First-principles data

| compound | case | functional | remark | result |
|---|---|---|---|---|
| unsupported (111) nanosheet comprising 5 cationic layers of orthorhombic Pca21-Hf₀.₅Zr₀.₅O₂ | polar axis c, Hf and Zr in alternate planes, at -3% biaxial strain, bare, faces named by its polarization as cut | r2SCAN+rVV10 | not checked against measurements; the film left that phase as it relaxed, and what it became depends on the search | layer-averaged bond length for cation layer 1 (layer 1 at the positive polar face) 2.158 angstrom; layer-averaged bond length for cation layer 2 (layer 1 at the positive polar face) 2.150 angstrom; layer-averaged bond length for cation layer 3 (layer 1 at the positive polar face) 2.147 angstrom; layer-averaged bond length for cation layer 4 (layer 1 at the positive polar face) 2.144 angstrom; layer-averaged bond length for cation layer 5 (layer 1 at the positive polar face) 2.151 angstrom |
| a free-standing (011) film of 8 cation layers cut from polar orthorhombic (Pca21) ZrO2 | polar axis c, with 1 × (F⁻ added on the positive face and O replaced by F on the negative face) per 38 Å² cell | r2SCAN+rVV10 | not checked against measurements | layer-averaged bond length for cation layer 1 (layer 1 at the positive polar face) 2.084 angstrom; layer-averaged bond length for cation layer 2 (layer 1 at the positive polar face) 2.142 angstrom; layer-averaged bond length for cation layer 3 (layer 1 at the positive polar face) 2.151 angstrom; layer-averaged bond length for cation layer 4 (layer 1 at the positive polar face) 2.148 angstrom; layer-averaged bond length for cation layer 5 (layer 1 at the positive polar face) 2.147 angstrom; layer-averaged bond length for cation layer 6 (layer 1 at the positive polar face) 2.145 angstrom |
| unsupported (001) nanosheet comprising 6 cationic layers of orthorhombic Pca21-HfO₂ | polar axis c, with 1 × (F⁻ added on the positive face and O replaced by F on the negative face) per 26 Å² cell | r2SCAN+rVV10 | not checked against measurements | layer-averaged bond length for cation layer 1 (layer 1 at the positive polar face) 2.059 angstrom; layer-averaged bond length for cation layer 2 (layer 1 at the positive polar face) 2.139 angstrom; layer-averaged bond length for cation layer 3 (layer 1 at the positive polar face) 2.132 angstrom; layer-averaged bond length for cation layer 4 (layer 1 at the positive polar face) 2.132 angstrom; layer-averaged bond length for cation layer 5 (layer 1 at the positive polar face) 2.133 angstrom; layer-averaged bond length for cation layer 6 (layer 1 at the positive polar face) 2.086 angstrom |